Calculated properties

Q: What does r²SCAN give for a Zn atom (neighbours O at 1.96, 1.97, 1.97 and 2.38 Å; nearest metal In at 3.04 Å; 2.77 Å from the defect) at an O vacancy (charge +2; the missing O was bonded to 1 Ga and 2 Zn; nearest metals Zn at 2.2 Å, Ga at 2.5 Å, Zn at 2.8 Å, Ga at 3.1 Å and Ga at 3.5 Å) in amorphous InGaZnO4 (remark: such values missed their lab check; a learned potential made the glass)?
A: The ⁶⁷Zn C_Q is 45.3 MHz and the asymmetry parameter of the nuclear quadrupole interaction is 0.31.

Q: What does LAK on r²SCAN geometries give for a Zn atom (bonded to 5 O at 1.96 to 2.21 Å) in non-crystalline In–Ga–Zn oxide with [In]:[Ga]:[Zn] = 3:1:2 (defect-free, quenched sample 4) (remark: such values missed their lab check; a learned potential made the glass)?
A: The ⁶⁷Zn C_Q is -20.8 MHz.

Q: What does r²SCAN give for a Zn atom (bonded to 4 O at 1.95 to 2.17 Å) in non-crystalline In–Ga–Zn oxide with [In]:[Ga]:[Zn] = 1:1:2 (defect-free, quenched sample 6) (remark: such values missed their lab check; a learned potential made the glass)?
A: The ⁶⁷Zn C_Q is 30.3 MHz and the asymmetry parameter of the nuclear quadrupole interaction is 0.09.

Task: estimate the HSE06 on r²SCAN geometries result for a Zn atom (bonded to 4 O; 3.01 Å from the defect) at interstitial H (charge -1; as a hydroxyl; nearest metals Ga at 2.4 Å, Zn at 2.5 Å, Zn at 2.5 Å, Zn at 2.6 Å and Zn at 3.0 Å) in amorphous gallium-zinc oxide (1:2 Ga:Zn) (remark: such values missed their lab check; a learned potential made the glass; it may ionize in a larger cell; metals trap two of the electrons, and in HSE06 such forms are almost never as stable as charge +1).
Answer: ⁶⁷Zn C_Q -9.2 MHz

Q: What does HSE06 on r²SCAN geometries give for a Zn atom (bonded to 4 O; 3.91 Å from the defect) at an O vacancy (charge 0; the missing O was bonded to 1 Ga and 3 Zn; nearest metals Ga at 1.6 Å, Zn at 1.8 Å, Zn at 2.5 Å, Zn at 2.7 Å and Ga at 3.6 Å) in amorphous gallium-zinc oxide (1:1 Ga:Zn) (remark: such values missed their lab check; a learned potential made the glass)?
A: The ⁶⁷Zn C_Q is -22.7 MHz.

Task: estimate the LAK on r²SCAN geometries result for a Zn atom (bonded to 3 O; to 4 O without the defect; 2.32 Å from the defect) at an O vacancy (charge +2; the missing O was bonded to 4 Zn; nearest metals Zn at 2.1 Å, Zn at 2.3 Å, Zn at 2.3 Å, Zn at 2.4 Å and Zn at 2.9 Å) in amorphous Ga-Zn oxide (Ga:Zn = 1:5) (remark: such values missed their lab check; a learned potential made the glass).
Answer: ⁶⁷Zn C_Q 55.7 MHz

Task: estimate the HSE06 on r²SCAN geometries result for a Zn atom (neighbours O at 1.91, 1.93, 1.95 and 1.97 Å; nearest metal Zn at 2.78 Å; 2.51 Å from the defect) at interstitial H (charge +1; as a hydroxyl; nearest metals Zn at 2.4 Å, Zn at 2.5 Å, Zn at 2.5 Å, Zn at 2.5 Å and In at 2.6 Å) in amorphous indium-zinc oxide (1:3 In:Zn) (remark: such values missed their lab check; a learned potential made the glass).
Answer: ⁶⁷Zn C_Q 13.0 MHz and asymmetry parameter of the nuclear quadrupole interaction 0.55

Q: What does HSE06 on r²SCAN geometries give for a Zn atom (with a share of the trapped electrons; neighbours O at 1.98 and 2.07 Å; nearest metal Zn at 2.41 Å; 2.55 Å from the defect) at an O vacancy holding one H (charge -1; as H on metal; the missing O was bonded to 2 In and 2 Zn; nearest metals In at 2.2 Å, In at 2.2 Å, Zn at 2.5 Å, Zn at 2.9 Å and Zn at 3.0 Å) in non-crystalline In–Ga–Zn oxide with [In]:[Ga]:[Zn] = 2:1:2 (remark: such values missed their lab check; a learned potential made the glass; it may ionize in a larger cell; metals trap two of the electrons, and in HSE06 such forms are almost never as stable as charge +1; includes a lasting rearrangement of the glass)?
A: The ⁶⁷Zn C_Q is 36.2 MHz and the asymmetry parameter of the nuclear quadrupole interaction is 0.53.

Task: estimate the r²SCAN result for a Zn atom (bonded to 4 O; 2.64 Å from the defect) at interstitial H (charge +1; as a hydroxyl; nearest metals Zn at 2.4 Å, Zn at 2.5 Å, Zn at 2.6 Å, In at 2.8 Å and In at 3.6 Å) in non-crystalline In–Ga–Zn oxide with [In]:[Ga]:[Zn] = 4:2:3 (remark: such values missed their lab check; a learned potential made the glass; includes a lasting rearrangement of the glass).
Answer: ⁶⁷Zn C_Q 18.1 MHz and asymmetry parameter of the nuclear quadrupole interaction 0.40

Task: estimate the r²SCAN with semicore states result for a Zn atom (bonded to 4 O at 1.95 to 2.04 Å) in non-crystalline In–Ga–Zn oxide with [In]:[Ga]:[Zn] = 1:1:4 (defect-free, quenched sample 3) (remark: such values missed their lab check; a learned potential made the glass).
Answer: ⁶⁷Zn C_Q -18.2 MHz

Q: What does r²SCAN give for a Zn atom (bonded to 4 O; 2.05 Å from the defect) at an O vacancy (charge +2; the missing O was bonded to 2 In and 2 Zn; nearest metals Zn at 2.1 Å, In at 2.3 Å, In at 2.5 Å, Zn at 3.0 Å and Zn at 3.1 Å) in amorphous indium-zinc oxide (1:1 In:Zn) (remark: such values missed their lab check; a learned potential made the glass)?
A: The ⁶⁷Zn C_Q is -17.2 MHz and the asymmetry parameter of the nuclear quadrupole interaction is 0.51.

Q: What does LAK on r²SCAN geometries give for a Zn atom (bonded to 4 O; 3.98 Å from the defect) at interstitial H (charge +1; as a hydroxyl; nearest metals Zn at 2.5 Å, Zn at 2.5 Å, Zn at 2.5 Å, Ga at 3.2 Å and Ga at 3.2 Å) in amorphous In-Ga-Zn oxide (In:Ga:Zn = 1:2:1) (remark: such values missed their lab check; a learned potential made the glass)?
A: The ⁶⁷Zn C_Q is -19.8 MHz.

Q: What does LAK on r²SCAN geometries give for a Zn atom (bonded to 4 O; 2.49 Å from the defect) at an O vacancy holding two H (charge 0; as two H on metals; the missing O was bonded to 2 In and 2 Zn; nearest metals Zn at 1.9 Å, In at 2.1 Å, In at 2.2 Å, Zn at 3.0 Å and Zn at 3.3 Å) in amorphous indium-zinc oxide (1:2 In:Zn) (remark: such values missed their lab check; a learned potential made the glass)?
A: The ⁶⁷Zn C_Q is -22.3 MHz.

Task: estimate the HSE06 on r²SCAN geometries result for a Zn atom (bonded to 5 O; 3.24 Å from the defect) at an O vacancy (charge 0; the missing O was bonded to 1 In, 1 Ga and 1 Zn; nearest metals Zn at 1.5 Å, Ga at 1.6 Å, In at 2.5 Å, Ga at 3.1 Å and Ga at 3.1 Å) in amorphous In-Ga-Zn oxide (In:Ga:Zn = 1:3:2) (remark: such values missed their lab check; a learned potential made the glass; the sign means little, as η is near 1).
Answer: ⁶⁷Zn C_Q -20.2 MHz

Task: estimate the LAK on r²SCAN geometries result for a Zn atom (bonded to 4 O; 2.80 Å from the defect) at interstitial H (charge +1; as a hydroxyl; nearest metals Ga at 2.4 Å, Ga at 2.7 Å, In at 2.7 Å, Zn at 2.8 Å and Ga at 2.9 Å) in non-crystalline In–Ga–Zn oxide with [In]:[Ga]:[Zn] = 2:3:1 (remark: such values missed their lab check; a learned potential made the glass).
Answer: ⁶⁷Zn C_Q -23.5 MHz

Task: estimate the HSE06 on r²SCAN geometries result for a Zn atom (bonded to 3 O; to 4 O without the defect; 2.44 Å from the defect) at an O vacancy (charge +2; the missing O was bonded to 1 In and 2 Zn; nearest metals In at 2.4 Å, Zn at 2.4 Å, Zn at 2.7 Å, In at 3.6 Å and In at 3.7 Å) in amorphous indium-zinc oxide (5:1 In:Zn) (remark: such values missed their lab check; a learned potential made the glass).
Answer: ⁶⁷Zn C_Q 51.3 MHz

Q: What does r²SCAN give for a Zn atom (bonded to 4 O; 3.40 Å from the defect) at an O vacancy holding two H (charge +2; as one H on metal and a hydroxyl; the missing O was bonded to 3 In; nearest metals In at 2.0 Å, In at 2.3 Å, In at 2.6 Å, In at 2.9 Å and In at 3.3 Å) in non-crystalline In–Ga–Zn oxide with [In]:[Ga]:[Zn] = 5:1:6 (remark: such values missed their lab check; a learned potential made the glass)?
A: The ⁶⁷Zn C_Q is 23.5 MHz and the asymmetry parameter of the nuclear quadrupole interaction is 0.36.

Task: estimate the r²SCAN result for a Zn atom (bonded to 4 O; 2.76 Å from the defect) at interstitial H (charge -1; as H on metal; nearest metals Zn at 1.6 Å, Zn at 1.7 Å, Ga at 2.3 Å, Zn at 2.8 Å and In at 3.1 Å) in amorphous In-Ga-Zn oxide (In:Ga:Zn = 1:3:6) (remark: such values missed their lab check; a learned potential made the glass; usually not the lowest form at this charge).
Answer: ⁶⁷Zn C_Q 24.3 MHz and asymmetry parameter of the nuclear quadrupole interaction 0.18

Task: estimate the LAK on r²SCAN geometries result for a Zn atom (neighbours O at 1.98, 2.00 and 2.02 Å; H at 1.59 Å; nearest metal In at 2.87 Å; 1.59 Å from the defect) at an O vacancy holding one H (charge +1; as H on metal; the missing O was bonded to 1 In and 2 Zn; nearest metals Zn at 2.0 Å, Zn at 2.2 Å, In at 2.5 Å, Zn at 3.0 Å and In at 3.1 Å) in non-crystalline In–Ga–Zn oxide with [In]:[Ga]:[Zn] = 2:1:3 (remark: such values missed their lab check; a learned potential made the glass).
Answer: ⁶⁷Zn C_Q -21.6 MHz and asymmetry parameter of the nuclear quadrupole interaction 0.36

Task: estimate the HSE06 on r²SCAN geometries result for a Zn atom (bonded to 4 O; 3.74 Å from the defect) at an O vacancy holding two H (charge +2; as one H on metal and a hydroxyl; the missing O was bonded to 3 In and 1 Ga; nearest metals In at 2.2 Å, In at 2.2 Å, In at 2.3 Å, Ga at 2.4 Å and In at 3.1 Å) in amorphous In-Ga-Zn oxide (In:Ga:Zn = 4:1:1) (remark: such values missed their lab check; a learned potential made the glass).
Answer: ⁶⁷Zn C_Q 21.8 MHz

Task: estimate the r²SCAN result for a Zn atom (bonded to 4 O at 1.88 to 2.01 Å) in non-crystalline In–Ga–Zn oxide with [In]:[Ga]:[Zn] = 2:1:1 (defect-free, quenched sample 4) (remark: such values missed their lab check; a learned potential made the glass).
Answer: ⁶⁷Zn C_Q -24.2 MHz and asymmetry parameter of the nuclear quadrupole interaction 0.54

Task: estimate the r²SCAN result for a Zn atom (bonded to 4 O; 3.15 Å from the defect) at interstitial H (charge -1; as H on metal; nearest metals In at 1.9 Å, In at 2.0 Å, Zn at 2.5 Å, Ga at 2.7 Å and Zn at 3.1 Å) in non-crystalline In–Ga–Zn oxide with [In]:[Ga]:[Zn] = 2:2:1 (remark: such values missed their lab check; a learned potential made the glass; usually not the lowest form at this charge; includes a lasting rearrangement of the glass).
Answer: ⁶⁷Zn C_Q 20.2 MHz and asymmetry parameter of the nuclear quadrupole interaction 0.71

Task: estimate the HSE06 on r²SCAN geometries result for a Zn atom (bonded to 4 O; 2.95 Å from the defect) at an O vacancy (charge 0; the missing O was bonded to 4 Zn; nearest metals Zn at 1.7 Å, Zn at 1.9 Å, Zn at 2.1 Å, Zn at 2.8 Å and Zn at 2.9 Å) in amorphous indium-zinc oxide (1:5 In:Zn) (remark: such values missed their lab check; a learned potential made the glass; it may ionize in a larger cell).
Answer: ⁶⁷Zn C_Q 16.2 MHz